formula	case	method	remark	Rh 3d5/2 binding energy (referenced to the Fermi level, calibrated to one measured line) [eV]	ΔBE(Rh 3d5/2) vs. the substrate peak [eV]	initial-state term of ΔE<sub>B</sub>(Rh 3d5/2) relative to the substrate line [eV]	final-state component of the Rh 3d5/2 CLS (referenced to the substrate line) [eV]
bare Rh(111) slab	surface Rh atom (bonded to 9 Rh, and to Si of the adsorbate; 0.1 Å above the adsorbate-free surface's top heavy atom) beside reacted SiCl4 (split into Cl3Si (on Rh) and Cl (on Rh)), θ = 1.01 nm⁻²	r2SCAN ΔSCF on r2SCAN+rVV10 geometries	its lab check passed, but had no case like this; other products may be lower	307.23	0.01	-0.32	0.33